Calculated properties

[rVV10] Hf₂TiSe₆ (space group P-31m), sheet, number of layers: 4: E_vac − E_CBM = 5.42 eV
[r2SCAN] Al2PN (space group Cm), (010) surface, 10.4 Å film: E_vac − E_CBM = 2.98 eV
[PBEsol+D3(BJ)] CsAgBr₂, (100) film, ≈10-Å-thick layer: E_vac − E_CBM = 2.94 eV
[MGGAC] RbKS (space group Pnma), (110) slab, thickness t = 10.6 Å: E_vac − E_CBM = 0.64 eV
[LDA] NaN3 (space group R-3m), (10-10) surface, 7.4 Å film: E_vac − E_CBM = 2.73 eV
[r2SCAN] Y₂LuScO₆ (space group P2₁/c), (010) slab, thickness t = 10.9 Å: E_vac − E_CBM = 1.84 eV
[vdW-DF3-opt1] In3Al2P5 (space group Cm), (010) surface, 8.1 Å film: E_vac − E_CBM = 4.18 eV
[optPBE-vdW] MgCd₂S₃ (space group Cmc2₁), (010) slab, thickness t = 7.1 Å: E_vac − E_CBM = 4.19 eV
[PBEsol+D3(BJ)] wurtzite-stannite Cu₂CdGeSe₄, (110) slab, thickness t = 10.4 Å: E_vac − E_CBM = 4.16 eV
[r2SCAN] RbInPo (space group Cmcm), (001) surface, 5.5 Å film: E_vac − E_CBM = 2.21 eV
[vdW-DF-C09] Pb₂CdSe₃ (space group P-3m1), (10-10) slab, thickness t = 7.3 Å: E_vac − E_CBM = 3.92 eV
[r2SCAN] RhSbS (space group P2₁3), (001) slab, thickness t = 9.0 Å: E_vac − E_CBM = 4.73 eV
[HSE06] HgZnSe2 (space group Cm), (010) surface, 10.3 Å film: E_vac − E_CBM = 4.31 eV
[PBEsol] SnGe₂Si₂ (space group C2/m), (100) slab, H-capped slab of thickness 10.1 Å: E_vac − E_CBM = 3.87 eV
[r2SCAN] Y₂NiZnO₆ (space group R-3), (11-20) slab, thickness t = 5.4 Å: E_vac − E_CBM = 5.71 eV
[HSE12s] SnGe₄Si (space group Cm), (010) slab, H-capped slab of thickness 8.2 Å: E_vac − E_CBM = 3.08 eV